amorphous InGaZnO4, O atom (bonded to 2 In and 1 Ga; 3.54 Å from the defect) at an O vacancy holding two H (charge 0; as one H on metal and a hydroxyl; the missing O was bonded to 3 In; nearest metals In at 2.0 Å, In at 2.1 Å, In at 2.3 Å, Zn at 3.0 Å and Zn at 3.2 Å); r²SCAN (remark: not checked against measurements; a learned potential made the glass; it may ionize in a larger cell; includes a lasting rearrangement of the glass; with the core hole its sign may differ); initial-state O 1s core-level shift (CLS) from the mean O binding energy in the defect-free film: -0.02 eV; initial-state ΔBE(O 1s) vs. the same atom without the defect: 0.37 eV
first intermediate in the aqueous cleavage of the Si-N bond of Si(OH)3-NHSiH3 (a cluster model of silicon nitride) by NH2OH (by its O), 3 further explicit waters, etchant at 1 mol/L, associative path; at this point: adduct; B3LYP-D4/C-PCM; Si–N(leaving group) distance: 2.002 Å
Si(100)-(2×1), with one H on each dimer atom versus amorphous SiO2 with 4.1 OH per nm², initial uptake of AsH3 with no inhibitor, precursor at 10 Pa; transition-state theory on ωB97M-V//r²SCAN+rVV10 (no better than guessing on published processes) (remark: r2SCAN+rVV10 missed its lab check on sticking probabilities; first steps on ideal surfaces, not a film's selectivity; one patch of a glass that a learned potential made; the limits are for a further step that takes 1 s or no time; the slab has a lower form; this approach missed its lab check on selectivity); lower-limit uptake-rate ratio of hydrogen-passivated silicon to SiO2 at 400 °C (log10 scale): 1.5; lower-limit uptake-rate ratio of hydrogen-passivated silicon to SiO2 at 500 °C (log10 scale): 1.3; lower-limit uptake-rate ratio of hydrogen-passivated silicon to SiO2 at 600 °C (log10 scale): 0.9; high end of the range of log10(rate of uptake on Si with H termination / rate on SiO2) at 400 °C: 4.8; high end of the range of log10(rate of uptake on Si with H termination / rate on SiO2) at 500 °C: 4.2; high end of the range of log10(rate of uptake on Si with H termination / rate on SiO2) at 600 °C: 3.5
Hf(OMe)4 adsorbed on dried amorphous SiO2, with strained, exposed Si and 1.4 free OH per nm², coverage 0.69 per nm², reacted: split into HfC3H9O3 (on O and Si) and CH3O (on Si), 1 Hf-O bond opened; r²SCAN+rVV10 (remark: this method missed its lab check; one small patch, and a learned potential made the glass; counts from the monomer, though the vapour can be largely dimers; the surface is metastable, as it has a lower form; other products may be lower); reactive adsorption energy from the gas (negative if exothermic): -5.58 eV
gas-phase reaction Li(NMe2) → LiH + MeN=CH2; transition-state theory on r²SCAN-D4//PBE0-D3(BJ) (remark: not checked against measurements; the saddle lies below the separated products); log10 k∞ (s⁻¹) at 200 °C: 0.8; log10 k∞ (s⁻¹) at 300 °C: 3.7; log10 k∞ (s⁻¹) at 400 °C: 5.7
Ge(110):H (1 H per top Ge), etch step (*Ge)(*GeH)2GeH + HBr(g) → (*Ge)(*GeH)GeHBr + *GeH2 (HBr breaking the Ge-Ge chain bond), computational cell spanning 1.36 nm² in the surface plane; r²SCAN+rVV10; Ge-Br distance at the transition state (a bond that the reaction forms): 2.95 Å; Ge-H distance at the transition state (a bond that the reaction forms): 1.72 Å; scissile Br–H bond length in the transition structure: 2.20 Å; TS bond distance of the Ge–Ge bond cleaved in the reaction: 3.02 Å; lower limit on the imaginary-mode frequency νi at the saddle point: 367 cm⁻¹
Mo_Ti substitutional defect in amorphous Ti38B25N37, averaged over the different sites; r²SCAN (remark: not checked against measurements; a learned potential made the glass; sites were chosen for an easy hop of the host's atom); vacancy binding energy, Eb, with a neighbouring Ti vacancy (positive if attractive): -0.21 eV
AlCl3 on fluorinated monoclinic ZrO2(001) with F_br at 7.5 nm⁻², molecular adsorption, coverage 0.93 nm⁻²; RPBE-D3//r²SCAN+rVV10 (remark: not checked against measurements; counts from the monomer, though the vapour can be largely dimers); adsorption energy E_ads (negative = exothermic): -1.66 eV